Simulation summary

monoclinic HfO2, space group P21/c, doped with barium (3.12% of cation sites) and containing 1.56% compensating oxygen vacancies, +3% biaxial strain relative to the polar phase's (111) plane, lowest-energy orientation for this phase, one Hf31BaO63 SQS cell by r²SCAN+rVV10 (remark: not checked against measurements) -> shortest pseudocubic lattice parameter 4.972 Å, intermediate pseudocubic lattice parameter 5.148 Å, longest pseudocubic axis 5.329 Å
the reaction Al(CH3)2* → Al(CH3)* + CH3* on Al/Ni-terminated NiAl(110) precovered with 6.4 CH per nm², 0.94 nm² cell by r²SCAN+rVV10//rev-vdW-DF2 (remark: the same calculation in rev-vdW-DF2 missed its lab check on clean surfaces' barriers; the layer has a lower arrangement that the search missed) -> activation barrier relative to the adsorbed reactant 0.55 eV, ΔETS relative to the clean surface (gas-phase reference for both) -0.02 eV
amorphous SiO2 functionalized with Si-CH3 at 4.1 groups per nm², etch step (*O)3Si(CH3) + H2O(g) → (*O)2Si(CH3)(OH) + *OH (H2O breaking the Si-O back bond), initial coordination shell of the reacting Si: 3 O at 1.61, 1.64 and 1.66 Å plus 1 C at 1.84 Å, scissile bond 1.66 Å, supercell area 1.45 nm² by HSE06-D3(BJ)//r²SCAN+rVV10 with a CCSD(T) cluster correction (remark: r2SCAN+rVV10 missed its lab check on barriers; may include the release of crowding strain; one patch of a glass that a learned potential made; one site of one small amorphous model) -> energy barrier from the adsorbed reactants to the transition state 1.80 eV, TS energy relative to isolated reactants 1.41 eV, ΔE‡_rev 2.42 eV
monoclinic HfO2 in P21/c, No. 14, P_O, charge 0, spin 1/2, on the O site with 3 Hf at a mean 2.08 Å, about C1 symmetry, nucleus: Hf with 6 O at 2.06 to 2.28 Å and 1 P at 2.45 Å, 2.45 Å from the atom with the most spin by DD-PBE0 on HSE06 geometries (remark: this charge is never the stable one; the isotropic part lacks core polarization) -> ¹⁷⁷Hf isotropic hyperfine parameter a_iso 75.3 MHz, b(¹⁷⁷Hf) in A∥ = a + 2b 7.40 MHz
Al3Ta(103) surface in I4/mmm, No. 139, outer planes as cut: Al/Al/Ta/Al at depths of 0.0/0.6/1.1/1.7 Å, axes: 3.8 × 3.8 × 8.6 Å by RPBE//rev-vdW-DF2 (remark: not checked against measurements) -> work function φ 4.27 eV; vs experimental value: Al3Ta (phase not stated): work function 3 eV (1500 K, approximate)
oxygen vacancy near the a-HfO2/a-Al2O3 interface, layer: amorphous Al2O3, distance from interface 2: 0.5 Å, bonded atoms: 2 Al + 1 Hf, Fermi level: VBM of a-HfO2, reference: O2 molecules by HISS (remark: one site in one model; a nearby site is lower; a lower state of another sort isn't counted; not converged with the cell's size; a lower structure may be missing; not checked against measurements) -> formation energy (q = +2) -1.06 eV
aqueous conversion of [Zn(C4H5NO4)(H2O)3] (octahedral, singlet, ligand bound by 1 amine N and 2 carboxyl O) to [Zn(C4H5NO4)(H2O)4] (octahedral, singlet, ligand bound by 1 amine N and 1 carboxyl O), balanced by liquid water; ligand, in any protonation state: L-aspartate by LC-ωPBE-D3(BJ)/SMD//B3LYP-D4 with no outer waters (remark: not checked against measurements) -> ΔG°(25 °C) 20.9 kJ/mol
tetragonal P42/nmc Hf0.5Zr0.5O2 with Er substituting 6.25% of the cation sites and charge-compensating vacancies on 1.56% of the O sites, no applied stress, one SQS realization with cell contents Hf15Zr15Er2O63 by hybrid DFT (HSE06) (remark: the same calculation in r2SCAN+rVV10 missed its lab check) -> average clamped static dielectric constant 50.3, minimum principal value of the static relative permittivity tensor at fixed strain 20.6, intermediate principal static dielectric constant at constant strain 58.7, largest eigenvalue of the static dielectric tensor at fixed strain 71.6
gas-phase dissociative electron attachment e⁻ + Ta(NtBu)(NH2) → Ta(NtBu) + NH2⁻ by PBE0-D3(BJ)//ωB97X-D3(BJ) (remark: not checked against measurements) -> 0 K thermochemical limit for the reaction 3.56 eV
α-Al2O3, P_O, charge +1, atom: O with 1 P at 1.84 Å and 3 Al at 1.92 to 2.09 Å, 1.8 Å from the defect by HSE06 ΔSCF on r²SCAN geometries (remark: such values missed their lab check) -> O 1s core-level shift relative to the perfect crystal 1.44 eV
clean Co(0001), bis(cyclopentadienyl)cobalt adsorbed on a full inhibitor layer of (dimethylamino)trimethylsilane (bound by SiMe3(NMe2) → SiC5H14N* + ½ H2; 2.0 per nm²), 1.47 nm² supercell by optB88-vdW//r²SCAN+rVV10 (remark: not checked against measurements; its electronic state is in doubt) -> molecular ΔE_ads (negative for binding) -0.88 eV
SiH2Cl2_ads → SiHCl2_ads + H_ads on silicon-terminated Mo5Si3(110) by r²SCAN+rVV10//rev-vdW-DF2 (remark: the same calculation in rev-vdW-DF2 missed its lab check; the barrier may be too low, as DFT didn't follow the whole path; it probably has a faster way to split) -> activation barrier relative to the adsorbed reactant 0.01 eV, transition-state energy referenced to the vapor-phase reactant -1.49 eV
gas-phase reaction ZnCl(NEtMe) → ZnHCl + MeN=CHMe by PBE0-D3(BJ) (remark: not checked against measurements) -> enthalpy of activation, ΔH‡, at T = 298 K for one step 170.3 kJ/mol, entropy of activation at 298 K and 1 bar (one step) -5 J/(mol K)
gaseous C2H5I⁻, doublet, in loosely held pieces, anion of: iodoethane by ωB97X-D3(BJ) -> ZPE 1.632 eV, harmonic wavenumber of the lowest-frequency vibration 53 cm⁻¹, highest harmonic frequency 3261 cm⁻¹
gas-phase dissociation Mg(vinyl)2 → Mg(vinyl) + C2H3 by ωB97M-V//ωB97X-D3(BJ) (remark: not checked against measurements) -> BDE(0 K) 3.15 eV
ZrO2:(Nb,N) in the polar Pca2₁ phase, 3.12% cation-site Nb and 1.56% anion-site N, no applied stress, one SQS realization with cell contents Zr31NbO63N by r²SCAN+rVV10 -> mean Bader charge on Nb atoms 2.78 e, mean Bader charge on Zr atoms 2.69 e, mean Bader charge on O atoms -1.34 e, mean Bader charge on N atoms -1.57 e